Computed values

dried a-SiO₂ with strained, exposed Si sites and 1.4 free OH/nm², reaction [C4H9S]* + Ru(EtCp)2 → EtCp* + [C4H9S]Ru(EtCp) (Ru(EtCp)2 = bis(ethylcyclopentadienyl)ruthenium) at a full inhibitor layer of butanethiol (bound by BuSH → C4H9S* + H*; 0.7 per nm²), 1.45 nm² cell
functional: optB88-vdW//r2SCAN+rVV10
remark: not checked against measurements; one patch of a glass that a learned potential made; the slab has a lower form
energy of the adsorbed products relative to the separated reactants: 0.50 eV
E(separated products) − E(separated reactants): 2.11 eV

amorphous HfO2 with 6.7 OH per nm², reaction C5H7O2* + H2O → Hacac + OH* at a full inhibitor layer of acetylacetone (enol) (bound by Hacac + OH* → C5H7O2* + H2O; 3.3 per nm²), 1.19 nm² cell
functional: HSE06-D3(BJ)//r2SCAN+rVV10
remark: r2SCAN+rVV10 missed its lab check on layers' densities and losses; one patch of a glass that a learned potential made; the gaseous product is hardly bound there
energy of the adsorbed products relative to the separated reactants: 1.16 eV

bare TiN(100), reaction [C4H9S]* + TiI4 → I* + [C4H9S]TiI3* at a full inhibitor layer of butanethiol (bound by BuSH → C4H9S* + ½ H2; 5.6 per nm²), less one molecule per cell,, 1.78 nm² cell
functional: r2SCAN+rVV10
remark: not checked against measurements; in the adsorbed product the ligand only bridges to the surface; other bonds change too; the reference layer relaxed to a lower form
energy of the adsorbed products relative to the separated reactants: 0.55 eV

bare Cu(111) surface, reaction RuO4 → RuO4* (between the inhibitors) at a full inhibitor layer of thiophene (bound by thiophene → C4H3S* + ½ H2; 4.7 per nm²), 1.48 nm² cell
functional: r2SCAN+rVV10
remark: not checked against measurements; the inhibitors move aside, over an unknown barrier
energy of the adsorbed products relative to the separated reactants: -2.49 eV